We ran ωB97M-V with measured sublimation enthalpies and rev-vdW-DF2's formation energy of the solid on the reaction Cu(hfac)(cod)(g) + 2/3 [AlH(CH3)2]3(g) → CuAl(s) + Al(hfac)(CH3)2(g) + cod(g) + 2 CH4(g) (cod: 1,5-cyclooctadiene, hfac: hexafluoroacetylacetonate) (remark: this method missed its lab check) and found that its ΔH_rxn(298 K) is -2.76 eV. We ran ωB97M-V/SMD//B3LYP-D4 on the aqueous cleavage of the Si-F bond of Si(OH)3-F by acid hydrolysis with H3O⁺ (6 further explicit waters, etchant at 1 mol/L, associative path) (remark: this method missed its lab check; probably too high, as the hydronium must stay beside the bond) and found that its free energy of the pre-reaction complex with respect to the isolated reactants at 25 °C is 19.3 kJ/mol, its Gibbs free energy change at 25 °C from the separated reactants to transition state 1 (Si-O bond-forming step) is 46.9 kJ/mol, its Gibbs energy change from the separated reactants to the first intermediate (adduct) at 25 °C is 36.4 kJ/mol, its Gibbs free energy change from the separated reactants to the second intermediate, an adduct, at 25 °C is 55.2 kJ/mol, its Gibbs free energy of the third transition state (Si–F cleavage with 2 H transfers) relative to the separated reactants at 25 °C is 77.0 kJ/mol and its Gibbs free energy of the product complex relative to the separated reactants at 25 °C is 50.1 kJ/mol. When an ordered monolayer of the amine C8H19N (R-NH2 → RNH2*, R = octyl) on bare Au(111) substrate (grafting density 3.92 molecules/nm², 2 per simulation cell) is calculated with rev-vdW-DF2 (remark: this kind of calculation missed its lab check; such tilts were far too large; without the herringbone reconstruction; not every molecule is bonded to the surface), the average angle between the molecular tails and the surface normal is 50 deg. We ran r²SCAN with a full core hole on an O atom (neighbours In at 2.06 Å (which has 5 O), In at 2.10 Å (6 O), In at 2.15 Å (6 O), In at 2.23 Å (5 O)) in amorphous InGaZnO_x (In/Ga/Zn molar ratio 4/1/1) (quenched sample no. 6, free of defects, convolved with a 1 eV broadening function, energies calibrated on the observed peak of ZnO) (remark: such values missed their lab check; a learned potential made the glass) and found that its rising-edge energy at 0.25 Mb in the O K-edge absorption spectrum is 532.12 eV, its center of gravity of the O K-edge absorption from 528 to 548 eV is 538.44 eV, its O K-edge NEXAFS peak position (1st of 3) is 534.3 eV, its hν at the 2nd of 3 O K-edge absorption maxima is 539.2 eV and its energy of the 3rd of 3 peaks in the O K-edge XAS spectrum is 546.6 eV. We ran G0W0@ωB97X-D3(BJ)//ωB97X-D3(BJ) on gaseous GaH2(OMe) (name: dihydrido(methoxo)gallium) (remark: not checked against measurements) and found that its binding energy of the occupied level numbered 2 from the HOMO, degenerate sets counted once is 10.8 eV, its binding energy of the occupied level numbered 3 from the HOMO, degenerate sets counted once is 11.7 eV, its binding energy of the occupied level numbered 4 from the HOMO, degenerate sets counted once is 13.9 eV, its binding energy of the occupied level numbered 5 from the HOMO, degenerate sets counted once is 15.2 eV, its binding energy of the occupied level numbered 6 from the HOMO, degenerate sets counted once is 16.5 eV and its binding energy of the occupied level numbered 7 from the HOMO, degenerate sets counted once is 21.9 eV. We ran r²SCAN on an O atom (bonded to 4 In; 3.22 Å from the defect) at an O vacancy holding two H (charge +2; as one H on metal and a hydroxyl; the missing O was bonded to 2 In and 1 Zn; nearest metals Zn at 1.8 Å, In at 2.2 Å, In at 2.5 Å, In at 3.4 Å and In at 3.4 Å) in amorphous In-Zn oxide (In:Zn = 5:1) (remark: not checked against measurements; a learned potential made the glass; without the cell's charged background, about 0.2 eV higher per unit of positive charge; with the core hole its sign may differ) and found that its initial-state O 1s core-level binding energy shift relative to the O average in the defect-free film is 0.28 eV and its initial-state O 1s core-level shift (CLS) from the same atom's binding energy in the pristine structure is 0.17 eV. When the bond scission of adsorbed AlHF that gives AlF* and H* on platinum (111) is calculated with RPBE//rev-vdW-DF2 (remark: this method puts whole depositions too far uphill), the reaction energy for separately adsorbed reactants and products is -1.37 eV. We ran RPBE ΔSCF on r²SCAN+rVV10 geometries on a surface O atom (bonded to H and Ir, and to Si of the adsorbate; 1.1 Å above the adsorbate-free surface's top heavy atom) beside reacted SiH2(NMe2)2 (split into C4H12N2Si (on Ir and O), H (on O) and H (on Ir)) on p(2×2)-O/Ir(111) (0.25 ML, fcc hollow) (coverage = 0.98/nm2) (remark: its lab check passed, but had no case like this; other products may be lower) and found that its O 1s core-level binding energy (CLBE, Fermi-level reference, aligned to one measured peak) is 531.93 eV. When the aqueous cleavage of the Si-H bond of SiH2(CH3)-H (a cluster model of hydrogen-rich SiC or SiCO) by F⁻ (with 3 extra explicit water molecules and 1 M etchant, via an associative route) is calculated with LC-ωPBE-D3(BJ)/SMD//B3LYP-D4 (remark: this method missed its lab check), the free energy of the pre-reaction complex with respect to the isolated reactants at 25 °C is 31.6 kJ/mol, the Gibbs free energy change at 25 °C from the separated reactants to transition state 1 (Si-F bond-forming step) is 81.3 kJ/mol, the Gibbs free energy of the intermediate (adduct) relative to the separated reactants at 25 °C is 73.8 kJ/mol, the ΔG_TS2 (Si-H breaking + H transfer, T = 25 °C, relative to the free reactants) is 113.7 kJ/mol and the Gibbs free energy of the product complex relative to the separated reactants at 25 °C is -6.9 kJ/mol. We ran rev-vdW-DF2 on the reaction ZrCpCl3* + SiI3* → ZrCpCl2* + SiClI3* on Si-terminated ZrSi2(021) (axes c < a < b) (remark: this method missed its lab check; the saddle has no imaginary mode on a rigid slab; close to its periodic image, so may depend on the cell's size; a lower path, on which other bonds change too, may exist) and found that its ETS − EIS, with the reactants adsorbed separately as the initial state is 1.05 eV. When the recoil ejection of Si from the surface of bare β-Si3N4(10-10) after 2 N → 3 O substitution at 0.8 nm⁻² (Si given momentum along the outward surface normal, 3 Si-N and 1 Si-O bonds to the rest of the surface, Δz = 2.20 Å below the highest atom, 1.32 nm² cell, 0 K) is calculated with r²SCAN molecular dynamics (remark: not checked against measurements), the estimated outward kinetic energy of the ejected Si atom after a recoil of 22.26 eV is 0.74 eV and the estimated outward kinetic energy of the ejected Si atom after a recoil of 23.89 eV is 2.89 eV. We ran HSE06 on a complex of a substitutional Zr impurity at the Hf site and the N interstitial in monoclinic hafnia (charge +2, spin 1/2, about C1 symmetry, nucleus: Zr with 7 O at 2.07 to 2.29 Å and 1 N at 2.40 Å, part of the defect, 2.4 Å from the atom with the most spin) (remark: the isotropic part is numerically unsure by about 3 MHz; the isotropic part lacks core polarization) and found that its ⁹¹Zr isotropic hyperfine coupling constant is 5.72 MHz. We ran HSE06 (relaxed in HSE06) on interstitial H in amorphous In-Sn oxide (In:Sn = 5:1) (155-atom sample no. 4, Fermi level at the conduction band minimum, against ½H2) (remark: a learned potential made the glass; not checked against measurements) and found that its E_form (q = +1, most stable site) is -1.84 eV and its most-stable-site formation energy (charge -1, only hydridic H counted at -1) is 0.72 eV. We ran rev-vdW-DF2 on Rh(CH2CHCH2)(CO)2(ads) → Rh(CH2CHCH)(CO)2(ads) + H(ads) on Rh(211) at a NH precoverage of 7.5 nm⁻² (periodic surface cell of 1.07 square nanometres) (remark: this method missed its lab check on clean surfaces' barriers; the layer rearranges into a higher form than its reference, and a lower one may exist) and found that its energy barrier for the surface reaction from the adsorbed initial state is 1.09 eV and its transition-state level on the energy profile, with the gas-phase reactant as zero is -1.11 eV. When a complex of a substitutional Cl impurity at the C site and a Si-on-C antisite in 4H-silicon carbide (4H polytype, charge +2, spin 1/2, on the hexagonal site of C and the quasi-cubic site of C, about Cs symmetry, nucleus: C with 4 Si at 1.84 to 1.88 Å, 1.84 Å from the atom with the most spin, mean of 2 alike) is calculated with HSE06, the carbon-13 contact hyperfine coupling is 23.2 MHz, the b(¹³C) (where A∥ = a + 2b) is 1.95 MHz, the N↑ − N↓ in the atom's Voronoi cell is 0.026 electrons, the atomic s spin population ρs (PAW sphere) is 0.003 electrons and the spin-up minus spin-down p occupation in the atom's PAW sphere is 0.004 electrons. We ran rev-vdW-DF2 on adsorbed HCO on Si-terminated Mo5Si3(110) and found that its minimum bond length from adsorbed-species carbon to surface molybdenum is 2.15 Å, its minimum bond length from adsorbed-species oxygen to surface silicon is 1.71 Å, its d(C–H) in the adsorbate is 1.10 Å and its d(C–O) in the adsorbate is 1.40 Å.